Computed values

1. SiC in P-6m2, no. 187: r²SCAN (remark: doubtful: it includes the strain energy of another functional's geometry) formation energy per atom 1.1 eV/atom [expt.: SiC (3C, F-43m): formation enthalpy -62.7 kJ/mol (298 K)]
2. 4H-Ag in P63/mmc, started as P63/mmc: PW91 (remark: doubtful) Fermi-surface average of vF 13.66 10⁵ m/s
3. Ni3CoSi8 in Cmmm, no. 65, ε_biax = +3% in the (001) plane: GGA-PBE atomic volume 14 Å³/atom
4. V3Al3N8 in P-6, no. 174: PET-OMat-S (machine-learned potential) bulk modulus B 163 GPa
5. ordered W0.5Mo0.5C in Pmm2, no. 25: PW91 DOS within ~0.2 eV of EF 0.191 states/eV per atom, Fermi-surface average of vF 4.897 10⁵ m/s
6. CaPbPt3O8 in R3m: GGA-PBEsol (remark: doubtful: it includes the strain energy of another functional's geometry) formation energy per atom -1.1 eV/atom
7. Al2CuNiRu in I4mm, no. 107: GGA-PBE atomic volume 13 Å³/atom
8. GeSiP2O in Cc, no. 9: GGA-PBEsol hole effective mass (harmonic mean over directions) 0.654 mₑ
9. SnF4 in I4/mmm, no. 139: HSE06@PBE theoretical Eg^dir 5.688 eV
10. Ga5N2As3 in C2, no. 5, ε_biax = -3% in the (100) plane: GGA-PBEsol maximum first-shell N–neighbour separation r_max 2.020 Å, out-of-plane strain normal to (100) 2.599 %
11. MgPbSeTe in R3m, no. 160: r2SCAN+rVV10+SOC hole effective mass (harmonic mean over directions) 0.370 mₑ
12. Ni2CuSn in Fm-3m: optB88-vdW DOS within ~0.2 eV of EF 0.567 states/eV per atom, Fermi-surface average of vF 6.020 10⁵ m/s
13. Li in P63/mmc: PBE+D3(BJ) D_calc 0.629 g cm⁻³, a-axis lattice constant 2.960 Å, c 4.827 Å, average Li-site bond length (12 nearest neighbors) 2.959 Å [expt.: density 0.544 g/cm³ (hcp, 78 K, X-ray diffraction), a = 3.111 Å (alpha, hcp (Mg type), below 72 K)]
14. Mo2Fe in P-3m1, no. 164, P-3m1 ordering, 50% unlike pairs: GGA-PBEsol theoretical band gap 0.0 eV
15. FeCo2Pd in P4/mmm: r²SCAN DOS within ~0.2 eV of EF 0.716 states/eV per atom, Fermi-surface average of vF 4.088 10⁵ m/s, degree of spin polarisation around EF -65.43 %, largest single-site spin moment (m_max) 3.068 Bohr magnetons
16. ScLuAl2O6 in I-42m: GGA-PBEsol hole effective mass (harmonic mean over directions) 1.119 mₑ
17. GaIn5P6 in P31m, no. 157: GGA-PBEsol elastic stiffness c13 37.10 GPa, elastic stiffness c33 138.2 GPa, elastic stiffness c44 28.43 GPa, isotropic Poisson ratio (VRH) 0.287, Vickers hardness (empirical model) 5.182 GPa, polycrystalline longitudinal sound velocity 4.944 km/s
18. Zn4HgSe4Te in Imm2, no. 44: GGA-PBE theoretical band gap 0.4 eV
19. ordered Ga0.5Al0.5P in R3m, no. 160: GFN1-xTB (tight binding) atomic volume 23 Å³/atom
20. Zr4AlN3 in P63/mmc: SevenNet-l3i5 (machine-learned potential) formation energy per atom -1.4 eV/atom
21. θ-TaN in P-6m2, no. 187, ε_biax = -1.2% in the (0001) plane: GGA-PBEsol (remark: without LO-TO splitting) top zone-centre optical mode 569 1/cm
22. Ga2InSb3 in P3m1, no. 156: PET-OMat-S (machine-learned potential) bulk modulus B 40 GPa
23. wurtzite AlN, +1.6% [0001] uniaxial strain, lateral dimensions fixed: DFT-LDA softest optical mode frequency at q = 0 (negative if unstable) 235.9 1/cm
24. BiInPBr, two-dimensional (2D) nanosheet, in the InBiPCl lattice: GGA-PBEsol (remark: doubtful) E_vac − EF 4.8 eV